First-principles data

Pca2₁ Hf₀.₅Zr₀.₅O₂ with 6.25% Gd on cation sites, compensated by vacancies on 1.56% of O sites, in-plane lattice fixed to the polar phase's (001) plane at 0% biaxial strain, most stable orientation of this phase, one Hf₁₅Zr₁₅Gd₂O₆₃ special quasirandom structure / PBEsol (remark: not checked against measurements) / energy referenced to the polar Pca21 film 0.0 meV per formula unit
3C-SiC (F-43m), Nb on C's site, charge +1, Nb relaxed off the site, no free-carrier scattering / HSE06 (partly with r2SCAN force constants) + T-matrix and Boltzmann transport (remark: the same calculation in r2SCAN missed its lab check on dopants that give free carriers; the defect's scattering is probably a little low; may not be converged in the phonon mesh; from a small supercell, whose images affect the defect strongly) / critical defect density nc for a 10% loss of lattice thermal conductivity (LTC) at 300 K 1.2e+18 cm^-3 / critical defect density nc for a 50% loss of lattice thermal conductivity (LTC) at 300 K 2.7e+19 cm^-3
Al (Fm3̄m), Mn_Al-O_i pair, 108-atom host supercell, defects separated by 2.06 Å, no host atom adjacent to both, 3 aluminum atoms next to the oxygen / r2SCAN / minimum O-Al distance 1.83 Å
gaseous methyltrioxorhenium (ReO3Me), C atom (bonded to 3 H and Re), one molecule in free space / r2SCAN on r2SCAN+rVV10 geometries / ground-state q_Bader(C) -0.37 e / QTAIM charge of C in the presence of the core hole, including the hole's charge -1.17 e